First-principles data

Calculations on neutral aluminum on the arsenic site (AlAs) (next to 1 Al and 3 Ga) in Ga2AlAs3 [#4] (24-site supercell) with r2SCAN (remark: doubtful: the moment doesn't fit the electron count, so bands are partly filled on this k-mesh) yield a net spin magnetic moment per cell of 1.109 μB and a highest spin moment of any atom of 0.092 μB.
With B3LYP, we obtain for a neutral iodine interstitial (I(i)) in CsCl-type thallium(I) iodide (32-site supercell) (remark: doubtful) a net spin magnetic moment per cell of 1 μB and a highest spin moment of any atom of 0.235 μB.
Calculations on S substituting for N (next to 3 Si) in Sn3Si3N8 [P-6] (1 in 16) with r2SCAN (remark: doubtful) yield a net spin magnetic moment per cell of 0.184 μB and a highest spin moment of any atom of 0.011 μB.
Calculations on Sb substituting for Ti in Ti3Si3N8 [P-6] (1 in 6) with LDA (remark: doubtful) yield a net spin magnetic moment per cell of 0.008 μB and a highest spin moment of any atom of 0.002 μB.